Calculated properties

| Compound | Space group | Case | Theory | Result | experiment |
|---|---|---|---|---|---|
| diamond cubic silicon | Fd$\bar{3}$m | (111) slab, H-terminated 9.5 Å slab | HSE06@PBE | computed smallest valence-to-conduction band gap at the same k-point 2.445 eV | bulk Si (Fd-3m): smallest direct gap 3.4 eV (298 K, at Γ) |
| Y2ScNbO7 | Cm | - | PBE | shortest interatomic distance 1.827 angstrom | - |
| hexagonal titanium(II) sulfide | P$\bar{6}$m2 | - | r²SCAN | near-Fermi-level density of states (DOS, window half-width ≈ 0.4 eV) 0.269 states/eV per atom | - |
| HfIn | Pnma | - | PET-OMat-S (machine-learned potential) | cell volume per atom 22.8 Å³/atom | - |